Relaxed structures from a DFT study of P on Ga's site at the Ga core of the 30° Shockley partial in GaAs (F-43m)

They can include metastable forms and reference structures, such as a clean host or a free molecule. Learned potentials proposed many of the starting structures, and made any amorphous part.

The defect in the dipole's cell (As288Ga287P, charge +2), relaxed in r2SCAN:
576
Lattice="21.4436 -19.6645 0.9696 20.3312 19.6645 -0.8532 0 0 16.0337" pbc="T T T"
As 12.495 9.404 -0.359
Ga 28.722 10.22 -0.285
As 17.194 6.134 -0.184
As 24.146 6.126 -0.152
Ga 19.513 6.943 -0.151
Ga 26.446 6.944 -0.201
As 19.487 9.396 -0.164
As 26.424 9.391 -0.208
Ga 14.826 10.221 -0.24
Ga 21.802 10.209 -0.157
As 14.849 12.69 -0.217
As 21.91 2.852 -0.072
Ga 17.259 3.682 -0.118
Ga 24.207 3.678 -0.096
As 21.804 12.663 -0.122
Ga 17.185 13.491 -0.137
Ga 24.114 13.478 -0.149
As 24.136 15.931 -0.074
As 17.244 15.95 -0.052
Ga 22.027 0.401 0.046
Ga 19.578 16.781 -0.024
As 12.971 -0.459 0.144
Ga 15.216 0.412 0.054
Ga 26.868 -2.859 0.245
Ga 12.99 -2.92 0.289
As 29.298 -6.937 0.404
As 31.661 -3.592 0.414
Ga 10.732 -6.307 0.471
Ga 31.626 -6.086 0.498
As 10.759 -3.899 0.478
As 8.395 -7.012 0.597
Ga 6.1 -2.905 0.722
Ga 34.013 -2.811 0.868
As 6.136 -0.431 0.861
Ga 3.899 0.441 0.968
As 41.193 -0.418 1.09
Ga 38.901 0.421 1.153
As 4.221 2.883 1.206
As 34.157 -0.372 1.311
Ga 6.583 3.684 1.269
As 6.638 6.142 1.371
Ga 34.49 3.777 1.525
As 34.532 6.207 1.544
Ga 8.983 6.924 1.558
Ga 11.328 10.246 1.618
As 11.428 2.806 1.684
As 32.204 2.986 1.702
As 13.689 6.129 1.722
Ga 29.913 6.976 1.667
As 29.899 9.417 1.686
As 9.581 -0.625 1.767
Ga 13.743 3.672 1.798
As 27.621 6.138 1.789
Ga 16.015 6.948 1.803
As 15.997 9.408 1.779
As 22.959 9.391 1.843
Ga 18.323 10.216 1.836
Ga 25.267 10.204 1.805
As 25.262 12.653 1.836
As 18.433 2.857 1.91
As 25.376 2.857 1.909
Ga 20.742 3.673 1.92
Ga 27.661 3.69 1.869
As 20.677 6.125 1.862
Ga 22.986 6.94 1.854
As 18.335 12.674 1.871
Ga 20.657 13.49 1.891
As 23.233 -0.42 2.042
As 30.059 -0.412 1.969
Ga 25.533 0.408 2.005
As 20.703 15.946 1.974
Ga 23.022 16.775 1.957
As 16.282 -0.417 2.115
Ga 11.766 0.392 2.077
Ga 18.579 0.409 2.071
As 18.728 -16.785 2.213
Ga 21.047 -15.954 2.177
As 21.049 -3.683 2.19
Ga 16.412 -2.869 2.218
Ga 23.36 -2.87 2.192
As 21.109 -13.5 2.252
Ga 16.509 -12.657 2.317
Ga 23.431 -12.684 2.263
As 16.508 -10.212 2.337
As 23.453 -10.227 2.291
Ga 18.819 -9.4 2.292
Ga 25.778 -9.418 2.335
As 25.77 -6.959 2.308
As 18.795 -6.949 2.275
Ga 21.108 -6.136 2.258
As 14.12 -3.707 2.308
As 28.053 -3.684 2.289
Ga 30.368 -2.834 2.329
Ga 14.159 -6.159 2.352
Ga 28.093 -6.143 2.381
Ga 9.557 -3.013 2.409
Ga 32.176 0.651 2.407
As 30.45 -10.261 2.485
Ga 11.879 -9.443 2.466
As 11.865 -7.002 2.495
As 32.795 -6.938 2.538
Ga 7.235 -6.205 2.616
As 7.252 -3.761 2.672
Ga 7.49 0.41 2.749
Ga 35.135 -6.155 2.755
As 35.195 -3.695 2.846
Ga 37.549 -2.889 2.938
As 2.817 -0.424 2.973
Ga 0.532 0.423 3.031
As 37.785 -0.435 3.152
Ga 35.515 0.379 3.267
As 7.796 2.823 3.262
As 35.62 2.865 3.465
Ga 10.17 3.582 3.61
As 10.164 6.068 3.595
Ga 33.381 7.004 3.567
As 12.494 9.403 3.649
Ga 31.075 3.854 3.705
As 31.056 6.262 3.682
Ga 12.492 6.926 3.7
Ga 28.741 10.212 3.716
As 14.927 2.852 3.845
As 28.84 2.863 3.845
As 17.187 6.128 3.824
Ga 26.46 6.953 3.801
As 19.487 9.397 3.842
As 26.433 9.4 3.797
Ga 14.825 10.217 3.775
Ga 21.803 10.213 3.85
As 14.847 12.682 3.803
As 21.917 2.854 3.933
Ga 17.251 3.673 3.893
Ga 24.213 3.674 3.91
As 24.159 6.126 3.853
Ga 19.508 6.941 3.857
As 21.813 12.67 3.883
Ga 17.179 13.487 3.881
Ga 24.128 13.488 3.857
As 24.177 15.947 3.93
Ga 22.073 0.405 4.042
Ga 28.904 0.387 3.984
As 17.232 15.945 3.974
Ga 19.562 16.775 3.996
As 19.778 -0.416 4.063
As 26.629 -0.425 4.056
Ga 15.06 0.408 4.088
As 22.182 -16.782 4.174
Ga 17.584 -15.952 4.235
Ga 24.515 -15.954 4.186
As 17.583 -3.688 4.218
As 24.532 -3.694 4.221
Ga 19.884 -2.867 4.186
As 12.735 -0.439 4.199
As 17.646 -13.498 4.301
As 24.585 -13.499 4.27
Ga 19.958 -12.678 4.266
Ga 26.918 -12.689 4.334
As 19.97 -10.223 4.293
Ga 22.287 -9.41 4.291
As 15.333 -6.96 4.342
As 22.269 -6.956 4.272
Ga 17.637 -6.139 4.281
Ga 24.588 -6.148 4.297
Ga 12.943 -2.887 4.301
Ga 26.844 -2.87 4.254
As 13.054 -10.232 4.44
As 26.951 -10.227 4.353
Ga 15.356 -9.405 4.353
As 29.298 -6.939 4.409
As 31.659 -3.588 4.4
Ga 29.285 -9.416 4.461
Ga 10.674 -6.145 4.487
Ga 31.626 -6.077 4.501
As 10.639 -3.666 4.501
As 8.389 -7.004 4.602
Ga 6.168 -2.906 4.723
As 6.406 -0.441 4.819
Ga 34.037 -2.85 4.852
Ga 4.078 0.415 4.939
Ga 32.253 0.649 4.885
As 41.147 -0.425 5.133
Ga 38.867 0.421 5.206
As 4.247 2.871 5.203
As 34.371 -0.433 5.286
Ga 6.598 3.672 5.262
As 6.647 6.134 5.367
Ga 34.512 3.769 5.483
As 34.541 6.203 5.544
As 32.234 2.974 5.644
Ga 8.987 6.923 5.559
Ga 11.327 10.247 5.625
As 11.385 2.782 5.715
As 13.677 6.11 5.734
Ga 29.901 7.005 5.712
As 29.894 9.438 5.717
Ga 13.723 3.646 5.815
Ga 27.66 3.693 5.824
As 27.616 6.143 5.8
Ga 16.007 6.935 5.813
As 15.996 9.396 5.789
As 22.959 9.389 5.848
Ga 18.323 10.207 5.844
Ga 25.266 10.201 5.812
As 25.257 12.648 5.848
As 30.241 -0.356 5.949
As 18.437 2.858 5.915
As 25.374 2.857 5.92
Ga 20.745 3.673 5.925
As 20.68 6.125 5.866
Ga 22.989 6.938 5.855
As 18.341 12.665 5.877
Ga 20.662 13.487 5.897
Ga 18.6 0.409 6.04
Ga 25.489 0.407 6.048
As 20.715 15.943 5.976
Ga 23.032 16.78 5.953
As 16.308 -0.421 6.061
As 23.203 -0.422 6.079
As 18.718 -16.783 6.222
Ga 21.038 -15.951 6.189
As 21.043 -3.686 6.206
Ga 16.416 -2.872 6.211
Ga 23.352 -2.873 6.204
As 21.106 -13.498 6.262
Ga 16.513 -12.656 6.319
Ga 23.427 -12.676 6.273
As 16.51 -10.211 6.349
As 23.453 -10.221 6.299
Ga 18.819 -9.399 6.303
Ga 25.779 -9.411 6.345
As 25.776 -6.952 6.315
As 18.792 -6.949 6.289
Ga 14.165 -6.159 6.347
Ga 21.104 -6.138 6.271
As 14.123 -3.709 6.286
As 28.072 -3.667 6.287
Ga 30.39 -2.793 6.311
Ga 11.626 0.381 6.273
Ga 11.879 -9.438 6.442
As 11.868 -7.001 6.438
Ga 28.102 -6.131 6.383
As 30.451 -10.264 6.49
As 32.79 -6.938 6.544
Ga 7.231 -6.221 6.633
Ga 9.524 -3.012 6.626
As 7.226 -3.78 6.715
Ga 35.129 -6.156 6.774
As 35.176 -3.692 6.873
As 2.861 -0.418 6.92
Ga 7.347 0.43 6.948
Ga 37.527 -2.88 6.958
Ga 0.573 0.423 6.999
As 37.701 -0.419 7.21
As 9.514 -0.619 7.255
Ga 35.42 0.463 7.322
As 7.758 2.849 7.29
As 35.607 2.912 7.475
Ga 10.148 3.599 7.632
As 10.155 6.079 7.606
Ga 33.377 7.007 7.562
Ga 31.074 3.733 7.662
As 31.079 6.18 7.683
Ga 12.489 6.926 7.708
As 12.495 9.402 7.654
Ga 28.723 10.22 7.733
As 28.809 2.893 7.84
As 17.194 6.133 7.832
Ga 26.448 6.947 7.807
As 26.424 9.393 7.807
Ga 14.828 10.212 7.783
As 14.855 12.678 7.81
Ga 29.001 0.456 7.9
As 14.948 2.85 7.852
As 21.909 2.853 7.944
Ga 17.259 3.682 7.898
Ga 24.207 3.677 7.913
As 24.147 6.126 7.863
Ga 19.513 6.942 7.864
As 19.488 9.395 7.852
Ga 21.803 10.208 7.858
As 21.805 12.662 7.894
Ga 17.188 13.485 7.884
Ga 24.115 13.477 7.867
As 24.137 15.93 7.942
As 26.714 -0.412 8.04
As 17.25 15.943 7.97
Ga 19.584 16.778 8
As 19.73 -0.415 8.083
Ga 15.217 0.412 8.07
Ga 22.029 0.402 8.063
As 22.195 -16.783 8.173
Ga 24.526 -15.956 8.184
Ga 17.593 -15.947 8.247
As 17.566 -3.684 8.23
As 24.542 -3.686 8.227
Ga 19.87 -2.865 8.196
Ga 26.857 -2.863 8.248
As 12.971 -0.459 8.16
As 17.646 -13.494 8.309
As 24.59 -13.501 8.27
Ga 19.96 -12.676 8.276
Ga 26.925 -12.7 8.336
As 19.974 -10.222 8.302
Ga 22.291 -9.407 8.301
As 22.276 -6.953 8.281
Ga 17.625 -6.136 8.291
Ga 24.595 -6.142 8.302
Ga 12.99 -2.919 8.306
As 13.033 -10.214 8.447
As 26.952 -10.234 8.359
Ga 15.344 -9.405 8.36
As 15.317 -6.956 8.353
As 29.293 -6.944 8.416
As 31.635 -3.596 8.404
Ga 29.284 -9.422 8.468
Ga 10.732 -6.306 8.489
Ga 31.619 -6.087 8.509
As 10.759 -3.898 8.495
As 8.395 -7.012 8.615
Ga 6.102 -2.906 8.737
Ga 33.986 -2.847 8.869
As 6.137 -0.432 8.878
Ga 3.9 0.441 8.986
As 41.208 -0.423 9.127
Ga 38.919 0.417 9.187
As 4.221 2.883 9.223
As 34.177 -0.388 9.312
Ga 6.584 3.683 9.286
As 6.638 6.141 9.388
Ga 34.521 3.776 9.509
As 34.535 6.206 9.548
Ga 8.983 6.923 9.575
Ga 11.33 10.238 9.632
As 11.428 2.806 9.7
As 32.21 3.024 9.706
As 13.689 6.128 9.738
Ga 29.906 6.992 9.689
As 29.896 9.429 9.715
As 9.582 -0.625 9.781
Ga 13.743 3.671 9.815
Ga 27.65 3.705 9.845
As 27.616 6.15 9.805
Ga 16.016 6.944 9.821
As 16 9.402 9.8
Ga 25.267 10.205 9.821
As 18.431 2.857 9.927
As 25.371 2.86 9.924
Ga 20.74 3.674 9.935
As 20.677 6.125 9.877
Ga 22.985 6.941 9.867
As 22.959 9.391 9.859
Ga 18.326 10.211 9.854
As 18.341 12.669 9.889
As 25.263 12.654 9.852
Ga 20.661 13.486 9.909
As 30.044 -0.424 9.992
Ga 25.522 0.411 10.022
As 20.71 15.942 9.994
Ga 23.027 16.774 9.976
As 16.28 -0.417 10.131
As 23.227 -0.419 10.068
Ga 11.766 0.392 10.093
Ga 18.577 0.409 10.087
As 18.739 -16.787 10.223
Ga 21.055 -15.953 10.193
As 21.049 -3.683 10.209
Ga 16.412 -2.868 10.235
Ga 23.36 -2.869 10.21
Ga 32.158 0.667 10.211
As 21.111 -13.5 10.269
Ga 16.514 -12.657 10.326
Ga 23.433 -12.683 10.28
As 23.453 -10.227 10.308
Ga 18.82 -9.4 10.308
As 25.769 -6.958 10.324
As 18.795 -6.949 10.292
Ga 21.108 -6.136 10.276
As 14.12 -3.705 10.325
As 28.047 -3.685 10.298
Ga 30.365 -2.856 10.331
As 16.509 -10.213 10.352
Ga 25.778 -9.418 10.351
Ga 14.16 -6.158 10.37
Ga 28.094 -6.147 10.392
Ga 9.558 -3.012 10.426
As 30.45 -10.263 10.502
Ga 11.879 -9.439 10.484
As 11.865 -6.999 10.514
As 32.796 -6.946 10.545
Ga 7.235 -6.204 10.633
As 7.252 -3.76 10.688
Ga 35.134 -6.16 10.774
Ga 7.492 0.41 10.765
As 35.188 -3.687 10.857
Ga 37.55 -2.898 10.955
As 2.827 -0.426 10.995
Ga 0.545 0.423 11.057
As 37.761 -0.439 11.187
Ga 35.497 0.407 11.258
As 7.797 2.824 11.279
As 35.647 2.873 11.457
Ga 10.171 3.581 11.627
As 10.165 6.068 11.612
Ga 33.387 6.996 11.573
Ga 31.041 3.851 11.68
As 31.059 6.258 11.706
Ga 12.493 6.924 11.716
As 12.495 9.401 11.666
Ga 28.736 10.221 11.737
As 28.81 2.894 11.848
As 17.188 6.126 11.842
Ga 26.453 6.958 11.815
As 26.43 9.404 11.815
Ga 14.826 10.215 11.792
As 14.849 12.683 11.819
As 14.927 2.852 11.863
As 21.913 2.855 11.95
Ga 17.251 3.671 11.911
Ga 24.207 3.679 11.922
As 24.153 6.129 11.87
Ga 19.508 6.94 11.874
As 19.488 9.394 11.86
Ga 21.805 10.211 11.867
As 21.816 12.667 11.901
Ga 17.183 13.484 11.897
Ga 24.13 13.487 11.875
As 24.181 15.945 11.948
Ga 28.887 0.439 11.954
As 17.236 15.942 11.99
Ga 19.567 16.774 12.011
As 19.771 -0.418 12.082
As 26.635 -0.42 12.08
Ga 15.058 0.408 12.105
Ga 22.062 0.406 12.06
As 22.187 -16.782 12.193
Ga 24.519 -15.953 12.204
Ga 17.62 -15.947 12.245
As 17.581 -3.691 12.236
As 24.54 -3.688 12.24
Ga 19.882 -2.869 12.204
As 12.734 -0.438 12.216
As 17.648 -13.496 12.315
As 24.587 -13.498 12.288
Ga 19.964 -12.675 12.283
As 19.972 -10.221 12.31
Ga 22.291 -9.406 12.309
As 22.273 -6.952 12.29
Ga 17.636 -6.141 12.298
Ga 24.594 -6.143 12.314
Ga 12.942 -2.886 12.318
Ga 26.856 -2.866 12.268
Ga 26.92 -12.689 12.352
As 26.952 -10.226 12.37
Ga 15.355 -9.41 12.368
As 15.331 -6.964 12.359
As 29.296 -6.941 12.424
As 31.644 -3.623 12.4
As 13.053 -10.24 12.456
Ga 29.285 -9.42 12.479
Ga 10.673 -6.143 12.505
Ga 31.63 -6.116 12.517
As 10.639 -3.665 12.519
As 8.386 -6.997 12.623
Ga 6.17 -2.905 12.741
Ga 33.984 -2.878 12.846
As 6.412 -0.441 12.837
P 32.214 0.688 12.881
Ga 4.087 0.415 12.958
As 41.141 -0.424 13.149
Ga 38.861 0.429 13.226
As 4.25 2.871 13.222
As 34.251 -0.368 13.301
Ga 6.6 3.673 13.28
As 6.649 6.136 13.384
Ga 34.566 3.733 13.483
As 32.233 2.927 13.62
As 34.522 6.172 13.558
Ga 8.989 6.923 13.577
Ga 11.331 10.242 13.643
As 11.386 2.782 13.732
Ga 29.896 7.004 13.729
As 29.893 9.437 13.733
Ga 13.723 3.646 13.833
Ga 27.642 3.705 13.847
As 13.677 6.111 13.752
As 27.609 6.15 13.817
Ga 16.007 6.935 13.83
As 15.997 9.396 13.806
Ga 25.265 10.2 13.832
As 30.283 -0.319 13.897
As 18.437 2.857 13.933
As 25.364 2.86 13.935
Ga 20.744 3.674 13.944
As 20.678 6.125 13.885
Ga 22.987 6.939 13.875
As 22.957 9.389 13.867
Ga 18.324 10.207 13.861
As 25.256 12.647 13.867
As 18.342 12.665 13.895
Ga 20.663 13.486 13.913
As 20.716 15.943 13.992
Ga 23.034 16.78 13.969
As 16.305 -0.423 14.078
As 23.198 -0.423 14.093
Ga 18.595 0.408 14.059
Ga 25.48 0.412 14.066
As 18.725 -16.778 14.244
Ga 21.048 -15.947 14.208
As 21.044 -3.688 14.223
Ga 16.413 -2.874 14.228
Ga 23.354 -2.873 14.223
As 21.11 -13.493 14.28
Ga 16.507 -12.676 14.335
Ga 23.433 -12.67 14.29
As 23.461 -10.212 14.317
Ga 18.814 -9.408 14.32
As 18.79 -6.956 14.306
As 25.793 -6.932 14.333
Ga 21.103 -6.141 14.288
As 14.122 -3.711 14.303
As 28.103 -3.622 14.308
Ga 11.627 0.381 14.291
As 16.501 -10.226 14.365
Ga 25.79 -9.399 14.362
Ga 14.164 -6.162 14.364
Ga 28.127 -6.109 14.404
Ga 30.463 -2.826 14.351
As 30.453 -10.263 14.508
Ga 11.879 -9.443 14.459
As 11.867 -7.005 14.455
As 32.793 -6.941 14.565
Ga 9.524 -3.011 14.644
Ga 7.229 -6.217 14.652
As 7.226 -3.778 14.734
Ga 35.126 -6.138 14.777
As 35.165 -3.657 14.876
As 2.863 -0.417 14.933
Ga 37.526 -2.874 14.964
Ga 0.575 0.424 15.011
Ga 7.349 0.431 14.967
As 37.645 -0.408 15.195
As 9.516 -0.618 15.274
As 7.759 2.85 15.307
Ga 35.367 0.499 15.411
As 35.603 2.934 15.516
Ga 10.149 3.599 15.65
As 10.156 6.08 15.624
Ga 33.38 6.994 15.588
As 31.088 6.148 15.672
Ga 12.489 6.928 15.726
Ga 31.062 3.694 15.75
As 14.948 2.85 15.87
As 28.79 2.898 15.858
As 26.728 -0.411 16.032
Ga 29.02 0.477 15.979
As 19.728 -0.416 16.099
As 22.196 -16.782 16.193
Ga 24.527 -15.954 16.202
As 17.565 -3.687 16.246
As 24.551 -3.681 16.242
Ga 19.869 -2.867 16.213
Ga 17.599 -15.94 16.268
As 17.643 -13.491 16.33
As 24.591 -13.499 16.287
Ga 19.96 -12.673 16.293
As 19.975 -10.22 16.319
Ga 22.293 -9.405 16.318
As 22.279 -6.95 16.297
Ga 17.623 -6.139 16.308
Ga 24.6 -6.138 16.321
Ga 26.926 -12.697 16.352
As 26.955 -10.231 16.376
Ga 15.342 -9.412 16.378
As 15.316 -6.962 16.369
As 13.031 -10.225 16.461
Ga 29.287 -9.417 16.485
